monoclinic Mg<sub>6</sub>Te<sub>5</sub>Se in C2/m, +3.6% [001]/[010] shear strain by revTPSS -> electron effective mass 0.24 m_e
triclinic C<sub>5</sub>H<sub>3</sub>BrN<sub>2</sub>O<sub>2</sub> in P1, under 4 GPa pressure by r2SCAN+D3(BJ)-ATM -> electron effective mass 1.70 m_e
monoclinic HfTiS<sub>4</sub> in C2/m by rev-vdW-DF2 (remark: doubtful: the gap is so narrow that the bands may be inverted) -> electron effective mass 0.45 m_e
monoclinic Sn<sub>2</sub>S<sub>3</sub>Se in C2/m, +1% biaxial strain parallel to (001) by rev-vdW-DF2 -> electron effective mass 0.39 m_e
rhombohedral Ag<sub>3</sub>TaSSe<sub>3</sub> in R3m, +2% biaxial strain parallel to (11-20) by HSE06 -> electron effective mass 0.51 m_e
tetragonal RbCl<sub>2</sub> in I4/mmm, +1.5% biaxial strain parallel to (110) by r2SCAN -> electron effective mass 1.54 m_e
tetragonal AgCuZnSiS<sub>4</sub> in I-4 by PBEsol -> electron effective mass 0.19 m_e
orthorhombic zirconium trisulphide in Cmcm, under 1.5 GPa pressure by rev-vdW-DF2 -> electron effective mass 0.75 m_e
cubic carbon diselenide in Pa-3, under 1.5 GPa pressure by rVV10 -> electron effective mass 1.45 m_e
tetragonal Sr<sub>4</sub>Hf<sub>3</sub>O<sub>10</sub> in I4/mmm by TASK -> electron effective mass 0.53 m_e
hexaiodobenzene (periodobenzene) by rVV10 -> electron effective mass 0.59 m_e
hexagonal Ga<sub>2</sub>Al<sub>3</sub>B<sub>3</sub>N<sub>8</sub> in P-6m2 by r2SCAN+D3(BJ) -> electron effective mass 0.83 m_e
hexagonal SrCaNI in P-6m2 by PBEsol -> electron effective mass 0.63 m_e
monoclinic B<sub>2</sub>S<sub>2</sub>O<sub>9</sub> in C2, under 6 GPa pressure by MS1 -> electron effective mass 0.63 m_e
CH7Al3O in P-1 by LDA -> electron effective mass 1.53 m_e
monoclinic C<sub>28</sub>H<sub>16</sub>N<sub>2</sub> in C2/c, +1.2% [010]/[001] shear strain by r2SCAN+D3(BJ) (remark: doubtful) -> electron effective mass 4.25 m_e